Compound  System  Functional  Remark  Result
gaseous CF3CO⁺  singlet, cation of: trifluoroacetyl radical  ωB97X-D3(BJ)  -  vibrational zero-point energy 0.610 eV; minimum harmonic frequency ω_min 162 1/cm; highest harmonic vibrational frequency 2425 1/cm
gaseous Sn(SiH3)⁺  singlet, cation of: (silyl)tin  ωB97X-D3(BJ)  -  vibrational zero-point energy 0.647 eV; minimum harmonic frequency ω_min 297 1/cm; highest harmonic vibrational frequency 2280 1/cm
gaseous Ni(PF3)  name: (trifluorophosphine)nickel  ωB97X-D3(BJ)  -  vibrational zero-point energy 0.286 eV; minimum harmonic frequency ω_min 183 1/cm; highest harmonic vibrational frequency 899 1/cm
gaseous CHClBr⁺  singlet, cation of: bromochloromethyl radical  ωB97X-D3(BJ)  -  vibrational zero-point energy 0.465 eV
gaseous NiCl(NH2)⁺  doublet, cation of: amidochloronickel  ωB97X-D3(BJ)  a ground state's spin is unsure  vibrational zero-point energy 0.682 eV; minimum harmonic frequency ω_min 30 1/cm; highest harmonic vibrational frequency 3527 1/cm
gaseous SiMeBr⁺  doublet, cation of: bromo(methyl)silicon  ωB97X-D3(BJ)  -  vibrational zero-point energy 1.012 eV; minimum harmonic frequency ω_min 76 1/cm; highest harmonic vibrational frequency 3184 1/cm
gaseous PdH(acac)⁻  doublet, anion of: (acetylacetonato)hydridopalladium  ωB97X-D3(BJ)  -  vibrational zero-point energy 3.206 eV
gaseous Ru(C2H4)(CO)3⁺  doublet, cation of: tricarbonyl(ethylene)ruthenium  ωB97X-D3(BJ)  -  vibrational zero-point energy 2.163 eV
gaseous VO  name: vanadium monoxide  ωB97X-D3(BJ)  -  vibrational zero-point energy 0.068 eV; vibrational wavenumber in the harmonic approximation 1091 1/cm
gaseous S(O)H2  name: dihydridooxosulfur  ωB97X-D3(BJ)  -  vibrational zero-point energy 0.586 eV
gaseous GeMe3Cl⁺  doublet, cation of: chlorotrimethylgermane  ωB97X-D3(BJ)  -  vibrational zero-point energy 2.974 eV
gaseous ZnEt(NCO)⁻  doublet, anion of: ethyl(isocyanato)zinc  ωB97X-D3(BJ)  -  vibrational zero-point energy 2.066 eV
gaseous Ru(cod)(CO)2⁻  doublet, anion of: dicarbonyl(1,5-cyclooctadiene)ruthenium  ωB97X-D3(BJ)  -  vibrational zero-point energy 5.402 eV
gaseous Te(SiMe3)Cl  name: chloro(trimethylsilyl)tellurium  ωB97X-D3(BJ)  -  vibrational zero-point energy 3.093 eV
gaseous Zn(NiPr2)  name: (diisopropylamido)zinc  ωB97X-D3(BJ)  -  vibrational zero-point energy 5.295 eV
gaseous SO2Cl2  name: sulfuryl chloride  ωB97X-D3(BJ)  -  vibrational zero-point energy 0.349 eV; minimum harmonic frequency ω_min 216 1/cm; highest harmonic vibrational frequency 1487 1/cm
gaseous SnF2Cl⁺  singlet, cation of: chlorodifluorotin  ωB97X-D3(BJ)  -  vibrational zero-point energy 0.146 eV
gaseous InCl(OiPr)  name: chloro(isopropoxo)indium  ωB97X-D3(BJ)  -  vibrational zero-point energy 2.687 eV
gaseous SiBr  name: bromosilylidyne radical  ωB97X-D3(BJ)  -  vibrational zero-point energy 0.027 eV; vibrational wavenumber in the harmonic approximation 436 1/cm
gaseous SiCpCl  name: chloro(cyclopentadienyl)silicon  ωB97X-D3(BJ)  -  vibrational zero-point energy 2.346 eV
gaseous WO2(NH2)2⁻  doublet, anion of: diamidodioxotungsten  ωB97X-D3(BJ)  -  vibrational zero-point energy 1.515 eV
gaseous PH(OH)⁻  singlet, anion of: hydrido(hydroxo)phosphorus  ωB97X-D3(BJ)  -  vibrational zero-point energy 0.568 eV
gaseous VCl4  name: vanadium tetrachloride  ωB97X-D3(BJ)  -  vibrational zero-point energy 0.158 eV; minimum harmonic frequency ω_min 74 1/cm; highest harmonic vibrational frequency 537 1/cm
gaseous GaCl2I⁻  doublet, anion of: dichloroiodogallium  ωB97X-D3(BJ)  -  vibrational zero-point energy 0.073 eV